Calculated properties

According to r2SCAN+rVV10, the O₃/amorphous HfO₂ adsorption system with a bare substrate (coverage 0.84 per nm², intact) (remark: one small patch, and a learned potential made the glass) has a net Bader charge on the adsorbate of -0.50 e and a vacuum level shift on adsorption of 0.06 eV.
At the LAK on r2SCAN geometries level, an In atom (bonded to 5 O; to 6 O without the defect; 2.77 Å from the defect) at an O vacancy (charge +2; the missing O was bonded to 2 In, 1 Ga and 1 Zn; nearest metals In at 2.3 Å, Zn at 2.5 Å, Ga at 2.8 Å, In at 2.8 Å and Ga at 3.0 Å) in amorphous In-Ga-Zn oxide (In:Ga:Zn = 1:1:2) (remark: such values missed their lab check, which had only other elements; a learned potential made the glass) shows a quadrupole coupling C_Q of ¹¹⁵In of 359 MHz.
According to r2SCAN with semicore states, an O atom (bonded to 1 In and 2 Ga at 1.85 to 2.14 Å) in amorphous oxide of In and Ga in the atomic ratio 3:1 (defect-free, quenched sample 7) (remark: such values missed their lab check; a learned potential made the glass) has a quadrupole coupling C_Q of ¹⁷O of 5.24 MHz.
At the RPBE//r2SCAN+rVV10 level, the etch step SF6(g) → 3 F (each on 1 Ir) + SF3 (on 1 O) (SF6 breaking its S-F bond) on IrO₂(110) at zero adsorbate coverage (1.20 nm² cell) (remark: not checked against measurements; a structure isn't fully relaxed; its electronic state is in doubt) shows a reverse barrier of 3.73 eV.
According to ωB97M-V/C-PCM//B3LYP-D4, the aqueous cleavage of the Si-C bond of Si(OH)2F-CH3 (a cluster model of a low-k organosilicate) by HF with H3O⁺ (3 further explicit waters, etchant at 1 mol/L, its parts already together, associative path) (remark: this method missed its lab check) has a Gibbs energy barrier at 25 °C (largest rise from the reactants or any minimum reached first) of 156.8 kJ/mol and a log10 of the Eyring rate per bond in s⁻¹ (25 °C, 1 mol/L of preassociated etchant) of -14.7.
At the r2SCAN on HSE06 geometries level, the Zn_In-F_O associate in c-indium(III) oxide (charge +1, spin 1/2, on the In site with 6 O at a mean 2.19 Å, about C1 symmetry, nucleus: In with 6 O at 2.12 to 2.38 Å, 2.38 Å from the atom with the most spin) (remark: the isotropic part lacks core polarization) shows an isotropic ¹¹⁵In hyperfine coupling a of -129 MHz and an axial ¹¹⁵In hyperfine coupling b (A∥ = a + 2b) of 1.40 MHz.
At the r2SCAN level, an O atom (bonded to 2 Ga and 1 Zn; 3.61 Å from the defect) at interstitial H (charge -1; as a hydroxyl; nearest metals Ga at 2.4 Å, Ga at 2.5 Å, Ga at 2.9 Å, Ga at 3.0 Å and Ga at 3.2 Å) in amorphous Ga-Zn oxide (Ga:Zn = 5:1) (remark: not checked against measurements; a learned potential made the glass; metals trap two of the electrons; includes a lasting rearrangement of the glass; without the cell's charged background, about 0.2 eV higher per unit of positive charge; with the core hole its sign may differ) shows an initial-state O 1s binding-energy shift (relative to its element's mean in the defect-free film) of -0.26 eV and an initial-state O 1s binding-energy shift (relative to the same atom without the defect) of -0.02 eV.
According to HSE06 on r2SCAN geometries, a Zn atom (with a share of the trapped electrons; neighbours O at 1.94, 2.08 and 2.11 Å; nearest metal Zn at 2.45 Å; 2.38 Å from the defect) at interstitial H (charge -1; as a hydroxyl; nearest metals Zn at 2.4 Å, Zn at 2.4 Å, Zn at 2.7 Å, Zn at 2.8 Å and Zn at 2.9 Å) in amorphous oxide of In and Zn in the atomic ratio 1:3 (remark: such values missed their lab check; a learned potential made the glass; it may ionize in a larger cell; metals trap two of the electrons, and in HSE06 such forms are almost never as stable as charge +1; includes a lasting rearrangement of the glass) has a quadrupole coupling C_Q of ⁶⁷Zn of -23.5 MHz and a field-gradient asymmetry η of 0.70.